First-principles data

Ge4Sn (space group R3m)
functional: GFN1-xTB (tight binding)
remark: without LO-TO splitting
highest phonon wavenumber at q = 0 (without LO–TO splitting): 248 cm⁻¹

CdCu2GeS2Se2 (space group Fmm2, orthorhombic)
functional: DFT-r2SCAN
remark: without LO-TO splitting
highest phonon wavenumber at q = 0 (without LO–TO splitting): 340 cm⁻¹

Ga5N4As (space group I-4m2, tetragonal)
functional: PET-OMAD-S (machine-learned potential)
remark: without LO-TO splitting
highest phonon wavenumber at q = 0 (without LO–TO splitting): 624 cm⁻¹

ZnAuPtSr (space group R3m, rhombohedral)
functional: DFT-r2SCAN
remark: without LO-TO splitting
highest phonon wavenumber at q = 0 (without LO–TO splitting): 192 cm⁻¹

ZnRb2GeSe4 (space group I-42m, tetragonal), -3% biaxial strain in (100), no Poisson relaxation
functional: DFT-PBEsol
remark: without LO-TO splitting
highest phonon wavenumber at q = 0 (without LO–TO splitting): 285 cm⁻¹

ordered Mg0.25Cd0.75Te (space group Pmm2, orthorhombic)
functional: DFT-PBEsol
remark: without LO-TO splitting
highest phonon wavenumber at q = 0 (without LO–TO splitting): 251 cm⁻¹

NiLaAs (space group I41md, tetragonal), fixed LaPtAs cell
functional: DFT-HSE06
remark: without LO-TO splitting
highest phonon wavenumber at q = 0 (without LO–TO splitting): 189 cm⁻¹

ordered CuGa0.5Al0.5SSe (space group C2, monoclinic)
functional: DFT-r2SCAN
remark: without LO-TO splitting
highest phonon wavenumber at q = 0 (without LO–TO splitting): 418 cm⁻¹

half-Heusler TiPtGe (space group F-43m), +1% uniaxial strain along [001]
functional: DFT (LDA)
remark: without LO-TO splitting
highest phonon wavenumber at q = 0 (without LO–TO splitting): 252 cm⁻¹

AgIn3As2S2 (space group P-4m2), at 1.5 GPa
functional: optPBE-vdW
remark: without LO-TO splitting
highest phonon wavenumber at q = 0 (without LO–TO splitting): 276 cm⁻¹

GeSi2 (space group P3m1, trigonal)
functional: PET-OMat-S (machine-learned potential)
remark: without LO-TO splitting
highest phonon wavenumber at q = 0 (without LO–TO splitting): 481 cm⁻¹

Al3ZnLa2 (space group R-3m, rhombohedral)
functional: PET-MAD-S 1.6 (machine-learned potential)
remark: without LO-TO splitting
highest phonon wavenumber at q = 0 (without LO–TO splitting): 265 cm⁻¹

ordered Cd0.5Hg0.5S (space group P3m1, trigonal), (0001) biaxial strain, ε = -1.2%
functional: DFT-PBEsol
remark: without LO-TO splitting
highest phonon wavenumber at q = 0 (without LO–TO splitting): 297 cm⁻¹

ZrSc2Se4 (space group Cmmm, orthorhombic)
functional: DFT-PBEsol
remark: without LO-TO splitting
highest phonon wavenumber at q = 0 (without LO–TO splitting): 271 cm⁻¹

Fe2CoPd3 (space group P2/m)
functional: PET-OMat-S (machine-learned potential)
remark: without LO-TO splitting
highest phonon wavenumber at q = 0 (without LO–TO splitting): 238 cm⁻¹

TiCdCu2S2Se2 (space group Fmm2, orthorhombic)
functional: DFT-r2SCAN
remark: without LO-TO splitting
highest phonon wavenumber at q = 0 (without LO–TO splitting): 397 cm⁻¹